crystal & space group & functional & remark & mixing energy relative to Pd$_{3}$Cu$_{5}$ and Pd$_{3}$Au$_{5}$ in the Cmmm structure [meV/atom] \\
\hline
Au$_{3}$Cu$_{2}$Pd$_{3}$ & Amm2, No. 38 & OFR2 & doubtful: it includes the strain energy of another functional's geometry & -3.580 \\
Pd3Cu3Au2 & Cmmm & DFT-r2SCAN & doubtful: the cell and its end members may not have kept one structure & -17.47 \\